PET-OMAD-S (machine-learned potential) predicts that cotunnite-type barium difluoride has a softest optical mode frequency at q = 0 (negative if unstable) of 37.62 cm^-1.
DFT-PBE predicts that hexagonal Hf1 Mn1 [P-6m2, No. 187] (remark: not the ground state) has a softest optical mode frequency at q = 0 (negative if unstable) of 115.1 cm^-1.
DFT-PBEsol gives cubic perovskite lanthanum aluminium oxide (biaxially strained by +1.6% in the (001) plane) a softest optical mode frequency at q = 0 (negative if unstable) of 127.1 cm^-1.
RPBE predicts that cubic aluminum monophosphide (+3.38% shear deformation between [110] and [001]) has a softest optical mode frequency at q = 0 (negative if unstable) of 415.2 cm^-1.